Compound & Space group & System & Theory & Remark & Energy relative to the Imm2 ordering [meV/atom] \\
\hline
gallium aluminum phosphide (Ga2AlP3) & Cm, monoclinic & - & PET-OMat-S+D3(BJ) (machine-learned potential) & - & -0.193 \\
magnesium zinc sulfide (MgZn2S3) & Cm, monoclinic & Cm site ordering & HSEsol & doubtful: it includes the strain energy of another functional's geometry & 3.472 \\